one-shot HSE06 on r²SCAN+rVV10 orbitals and geometries predicts that a free-standing (110) film of 10 cation layers cut from rock salt (Fm-3m) MgO (2×2 cell, with 7 H2O taken up on each face per 50 Å² cell) (remark: not checked against measurements) has an energy relative to the bulk rock salt (Fm-3m) phase and free H2O at 0 K of -125.1 meV per cation.